First-principles data

Mg3CrN4 (Pmn21) by DFT (r2SCAN) => bulk modulus B 135 GPa
Sb2TeSe2 (R-3m) by r²SCAN+D3 => bulk modulus B 33 GPa
PtAs (P2_1/c) by DFT (r2SCAN) => bulk modulus B 138 GPa
Pb2PtO4 (Pbam) by DFT (r2SCAN) => bulk modulus B 52 GPa
CuAlSnS4 (P4122) by r²SCAN+rVV10 => bulk modulus B 91 GPa
ScC (I4/mmm) by DFT (r2SCAN) => bulk modulus B 118 GPa
CaV4S8 (F-43m) by DFT (r2SCAN) => bulk modulus B 64 GPa
PrVO4 (I41/a) by DFT (r2SCAN) => bulk modulus B 143 GPa
AuScO2 (P6_3/mmc) by DFT (r2SCAN) => bulk modulus B 150 GPa
CaNi3Zn2 (P6/mmm) by r²SCAN+rVV10 => bulk modulus B 119 GPa
DyAuIn2 (Cmcm) by DFT (r2SCAN) => bulk modulus B 86 GPa
Mg6MnS8 (Fm-3m) by DFT (r2SCAN) => bulk modulus B 71 GPa